DFT results

Q: What does HSE06 hybrid DFT give for rhombohedral GeSb3 [R-3m]?
A: The ΔE_f is 0.11 eV per atom.

Q: What does B3LYP give for tetragonal WO3 [P-421m] ((001) in-plane biaxial strain of -0.75%)?
A: The computed electronic band gap is 2.71 eV.
Experiment gives unstrained WO3 (phase not stated) a band gap of 2.6 eV (direct).

Task: estimate the DSH result for orthorhombic Ca2MnO3 [Immm].
Answer: total magnetic moment per atom 0.00 μ_B/atom

Task: estimate the DFT (PBEsol) result for NaLi2YAs2 [P-3m1].
Answer: V/N 18.6 Å^3/atom

Task: estimate the rev-vdW-DF2 result for tetragonal CoPt2Pd2 [I4mm].
Answer: total magnetic moment per atom 0.58 μ_B/atom

Task: estimate the DFT (PBEsol) result for Ca2NI [P63/mmc] (at 1.5 GPa).
Answer: static dielectric constant 14.1

Task: estimate the r2SCAN meta-GGA result for tetragonal Sr2CuO2F2 [I4/mmm].
Answer: a-axis length 3.954 angstrom, c-axis length 12.82 angstrom, density 5.114 g/cc and average nearest-neighbor distance 2.260 angstrom

Q: What does r2SCAN+rVV10 give for ZrPtS3Te [P3m1]?
A: The density is 6.225 g/cc, the average nearest-neighbor distance is 2.531 angstrom, the a-axis length is 3.653 angstrom, the c-axis length is 11.78 angstrom and the Zr-site bond length averaged over the 3 nearest neighbours is 2.524 angstrom.